| crystal | symmetry | functional | result |
|---|---|---|---|
| TlBa<sub>2</sub>YCu<sub>2</sub>O<sub>7</sub> | P4/mmm | r2SCAN | energy above hull 0.0 meV/atom; cohesive energy 4.98 eV/atom; density 7.21 g/cm³; formation energy with spin-orbit coupling -2.059 eV/atom |
| double perovskite Ba<sub>2</sub>LuRuO<sub>6</sub> | - | r2SCAN | energy above hull 0.0 meV/atom; cohesive energy 5.94 eV/atom; density 7.56 g/cm³ |